Simulation summary

| Compound | Case | Functional | Remark | Average bond length of 3-fold coordinated surface O [angstrom] | Average net atomic charge (Bader) of surface oxygen with 3 cation neighbors [e] | Average bond length of 4-fold coordinated surface O [angstrom] | Average net atomic charge (Bader) of surface oxygen with 4 cation neighbors [e] |
|---|---|---|---|---|---|---|---|
| unsupported (111) nanosheet comprising 8 cationic layers of m-ZrO<sub>2</sub> (P21/c) | 4 O replaced by 2 F apiece on each surface per 49 Å² cell | r²SCAN+rVV10 | not checked against measurements | 2.07 | -1.28 | 2.23 | -1.35 |